Computed values

We ran PBE on SnTi3Ba4O12 (space group No. 160) and found that its mixing energy relative to BaTiO3 and BaSnO3 in the R3m structure is -2.998 meV atom⁻¹.